compound; space group; method; E_form [eV per atom]
BaCrAs; P4/nmm; r2SCAN+rVV10; -0.8
Fe(NH₃)(NH₂)Cl; #1; r2SCAN+rVV10; -0.5
La₄Mg₂NiAl₃; #71; r2SCAN; -0.3
RbFeIO₆; #149; r2SCAN; -1.0